Simulation summary

crystal & symmetry & functional & remark & computed band gap E_g [eV] & experiment \\
\hline
Rb2LiSbCl6 & Fm-3m & HSE06 hybrid DFT & - & 3.72 & - \\
K2NpS3 & C2/m & HSE06 hybrid DFT & - & 2.61 & - \\
TmCoC2 & Amm2 & r2SCAN meta-GGA & 4f levels left out & 0.00 & - \\
La2Fe2B2C & C2/m & r2SCAN meta-GGA & - & 0.00 & - \\
NiHf3S6 & R-3 & HSE06 hybrid DFT & - & 0.00 & - \\
FeRh2Ir9 & P4/mmm & r2SCAN meta-GGA & - & 0.00 & - \\
TlUH2F8 & P-1 & HSE06 hybrid DFT & - & 4.26 & - \\
La2RhIn3 & Pmm2 & r2SCAN meta-GGA & - & 0.00 & - \\
C6H10Cl4N2Pt & P2_1/c & r²SCAN+rVV10 & - & 2.45 & - \\
Ca2SnGeSe4 & P2/m & HSE06 hybrid DFT & - & 1.47 & - \\
PtGe2 & P-1 & r2SCAN meta-GGA & - & 0.00 & PtGe2 (Pnnm): band gap 0 eV (metallic, no gap) \\
ScPd12Sn3 & P4/mmm & r2SCAN meta-GGA & - & 0.00 & - \\
CsLiBr2 & P4/nmm & HSE06 hybrid DFT & - & 5.53 & - \\
PbSe2 & I4/mcm & HSE06 hybrid DFT & - & 0.13 & - \\
MgHgUI6 & P312 & HSE06 hybrid DFT & - & 1.38 & - \\
PbSn2Se2S & Fmm2 & HSE06 hybrid DFT & - & 0.27 & - \\